Computed values

crystal, symmetry, case, functional, remark, surface energy γ [J/m²]
trigonal Cd₂ZnS₂Te, P3m1, "(112̄0) facet, d_slab = 8.3 Å", r2SCAN+D3(BJ), -, 0.32
tetragonal LaYBi, P4/nmm, "(1 0 0) facet, d_slab = 4.6 Å", r²SCAN, -, 0.90
hexagonal Nb₂BAs, P6₃/mmc, "(112̄0) facet, d_slab = 6.7 Å", r²SCAN, -, 2.72
Mg2Cd3SeTe4, R3m, "(11-20) surface, 4.5 Å film", r²SCAN, -, 0.27
hexagonal MgTi₄InN₂, P6̄m2, "(112̄0) facet, d_slab = 6.1 Å", GGA-PBEsol, -, 2.05
orthorhombic V₉Cu, Cmmm, "(0 1 0) facet, d_slab = 7.9 Å", HSE, doubtful: it includes the strain energy of another functional's geometry, 2.47
orthorhombic HfPd₈Al₂, Immm, "(0 0 1) facet, d_slab = 6.1 Å", PET-MAD-S 1.6 (machine-learned potential), -, 1.61
orthorhombic La₃In₂, Immm, "(0 1 0) facet, d_slab = 7.4 Å", mBEEF, doubtful: it includes the strain energy of another functional's geometry, 0.90